With GGA-PBE, we obtain for B<sub>6</sub>P [#166] a lattice constant a of 5.994 Å, a lattice constant c of 11.85 Å, a density of 2.589 g/cm³ and a mean distance to the nearest neighbour of 1.769 Å. In experiments on it, a = 5.984, c = 11.85 Å (rhombohedral, hexagonal axes) and the density is 2.599 g/cm³ (boron carbide type, 300 K, pycnometric).
With GGA-PBEsol, we obtain for WTaCSi [#12] (-1.2% (001) biaxial strain) a lattice constant a of 11.00 Å, a lattice constant b of 3.050 Å, a lattice constant c of 6.346 Å, a density of 13.28 g/cm³, a mean distance to the nearest neighbour of 2.240 Å and a shortest distance from Si to its first shell of neighbours of 2.449 Å.